When a Ta(i) center in corundum (aluminum(III) oxide) (in its lowest form at each charge) is calculated with HSE06 (remark: the supercell may bias an open shell's anisotropy; not checked against measurements), the lowest principal value of the elastic dipole (positive if it expands the crystal) (charge +1, Fermi level at the valence band top) is 33.8 eV, the middle principal value of the elastic dipole (positive if it expands the crystal) (charge +1, Fermi level at the valence band top) is 33.8 eV and the highest principal value of the elastic dipole (positive if it expands the crystal) (charge +1, Fermi level at the valence band top) is 41.5 eV.
When the P(N)–Mn(Ga) complex in wurtzite gallium mononitride (in its lowest form at each charge) is calculated with r2SCAN (remark: not checked against measurements), the lowest principal value of the elastic dipole (positive if it expands the crystal) (charge +1, Fermi level at the valence band top) is 9.4 eV, the middle principal value of the elastic dipole (positive if it expands the crystal) (charge +1, Fermi level at the valence band top) is 15.3 eV and the highest principal value of the elastic dipole (positive if it expands the crystal) (charge +1, Fermi level at the valence band top) is 22.0 eV.
We ran r2SCAN on the C(i)–Si(C) complex in 4H-carborundum (in its lowest form at each charge) (remark: not checked against measurements) and found that its lowest principal value of the elastic dipole (positive if it expands the crystal) (charge 0) is 14.0 eV, its middle principal value of the elastic dipole (positive if it expands the crystal) (charge 0) is 31.2 eV and its highest principal value of the elastic dipole (positive if it expands the crystal) (charge 0) is 56.2 eV.
We ran HSE06 on the Ta(Zr)–Ge(Zr) complex in m-zirconium(IV) oxide (in its lowest form at each charge) (remark: not checked against measurements) and found that its lowest principal value of the elastic dipole (positive if it expands the crystal) (charge -1, Fermi level at the valence band top) is 1.0 eV, its middle principal value of the elastic dipole (positive if it expands the crystal) (charge -1, Fermi level at the valence band top) is 2.8 eV and its highest principal value of the elastic dipole (positive if it expands the crystal) (charge -1, Fermi level at the valence band top) is 8.8 eV.
We ran DD-r2SCAN on the V(O)–In(Hf) complex in monoclinic hafnium(IV) oxide (P21/c) (in its lowest form at each charge) (remark: not checked against measurements) and found that its lowest principal value of the elastic dipole (positive if it expands the crystal) (charge -1, Fermi level at the valence band top) is -0.3 eV, its middle principal value of the elastic dipole (positive if it expands the crystal) (charge -1, Fermi level at the valence band top) is 1.3 eV and its highest principal value of the elastic dipole (positive if it expands the crystal) (charge -1, Fermi level at the valence band top) is 2.9 eV.